{"formula": "Sb8Se9S3", "sg": "P-1", "case": "start: r²SCAN", "xc": "GW (G₀W₀@r2SCAN)", "computed band gap Eg [eV]": 1.55}
{"formula": "La₄Co₃FeO₁₂", "sg": "P-1", "xc": "r2SCAN+U", "density [g/cm3]": 7.01, "decomposition energy ΔEd (compound minus competing phases) [meV per atom]": 7}
{"formula": "Ag₂CdSnTe₄", "sg": "I-4", "case": "carriers: holes", "xc": "HSE06 with spin-orbit coupling where it matters, at 300 K", "HSE06 hole DOS mass [m₀]": 0.45}
{"formula": "Ce₃MgIr₈", "sg": "R3m", "xc": "r2SCAN meta-GGA", "net magnetic moment μ [μB per atom]": 0.00}
{"formula": "Zn₃BeS₄", "sg": "I-42m", "case": "(110) face", "xc": "r2SCAN+rVV10", "E_vac − E_VBM (semilocal DFT) [eV]": 6.43, "electron affinity (semilocal DFT) [eV]": 3.05}
{"formula": "ScNb2O6", "sg": "P21/c", "xc": "r2SCAN meta-GGA", "largest local moment [μ_B]": 0.31, "spontaneous magnetization [T]": 0.11, "magnitude of the spin polarisation P at the Fermi energy [%]": 72, "energy of the lowest non-ferromagnetic order relative to the ferromagnetic state [meV per magnetic atom]": 13}
{"formula": "Ge2SiO6", "sg": "Ibam", "case": "(110) surface", "xc": "r2SCAN meta-GGA", "ionization potential (IP) [eV]": 8.25}
{"formula": "Hf(CN₂)₂", "sg": "Pbcn", "xc": "r2SCAN+rVV10", "net magnetic moment μ [μB per atom]": 0.00}
{"formula": "RaSr₃Ti₄O₁₂", "sg": "I4mm", "xc": "r2SCAN+rVV10", "cell volume per atom [A^3/atom]": 12.2}
{"formula": "Cu₂GaTe₃", "sg": "Imm2", "case": "(010) face", "xc": "r2SCAN meta-GGA", "work function [eV]": 5.15}
{"formula": "HfNb2Mo", "sg": "Immm", "case": "(010) surface", "xc": "r2SCAN meta-GGA", "work function [eV]": 4.56}
{"formula": "Mn₁₅Ni₁₆Ag", "sg": "Fm-3m", "xc": "r2SCAN meta-GGA", "K0 [GPa]": 153}